Simulation summary

YTi3Pd12 (space group P4/mmm), neutral Ti vacancy (site 2 of 2), 32-atom cell, from the pure elements; r2SCAN; formation energy: 3.9 eV
cubic Ag$_{3}$Se$_{4}$V (space group P-43m), neutral vanadium vacancy, 32-atom supercell, referenced to the pure elements; MACE-MPA-0 (machine-learned potential); formation energy: 4.0 eV
rhombohedral ordered Sn$_{0.2}$Ge$_{0.8}$S$_{0.4}$Se$_{0.6}$ (space group R3m), neutral Ge vacancy (site 1 of 4), 40-atom supercell, referenced to the pure elements; PBEsol; formation energy: 0.4 eV
monoclinic ordered Ba$_{0.25}$Ca$_{0.75}$Al$_{2}$ (space group Cm), neutral interstitial Ca, 36-atom supercell, referenced to the pure elements; r2SCAN; formation energy: 3.8 eV
TaW6Mo (space group Cmmm), neutral Ta vacancy, 32-atom cell, from the pure elements; PET-OMAD-S (machine-learned potential); formation energy: 3.9 eV
triclinic S$_{5}$SeZn$_{6}$ (space group P1), neutral interstitial S, 36-atom supercell, referenced to the pure elements; r2SCAN+SOC (remark: doubtful: it includes the strain energy of another functional's geometry); formation energy: 2.3 eV
rhombohedral BrClFrI (space group R3m), neutral F interstitial, 32-atom supercell, referenced to the pure elements; PBEsol; formation energy: -0.8 eV
rhombohedral ordered Sc$_{0.25}$In$_{0.5}$Al$_{0.25}$N (space group R-3m), neutral O interstitial, 32-atom supercell, referenced to the pure elements; r2SCAN; formation energy: 0.4 eV
hexagonal CoIrMn$_{6}$ (space group P-6m2), neutral Mn vacancy (site 2 of 2), 24-atom supercell, referenced to the pure elements; r2SCAN; formation energy: 2.2 eV
trigonal Hf$_{2}$Se$_{2}$Te$_{4}$Zr (space group P3m1), neutral Se on the Zr site, 36-atom supercell, referenced to the pure elements; HSE06+D3(BJ) (remark: doubtful: it includes the strain energy of another functional's geometry); formation energy: 4.4 eV
trigonal Al$_{2}$InPSb$_{2}$ (space group P3m1), neutral Al on the Sb site (next to 1 Al and 3 In), 54-atom supercell, referenced to the pure elements; r2SCAN+SOC (remark: doubtful: it includes the strain energy of another functional's geometry); formation energy: 1.4 eV
tetragonal ordered In$_{0.25}$Al$_{0.75}$P$_{0.5}$As$_{0.5}$ (space group P-4m2), neutral As on the P site, 32-atom supercell, referenced to the pure elements; r2SCAN; formation energy: 0.2 eV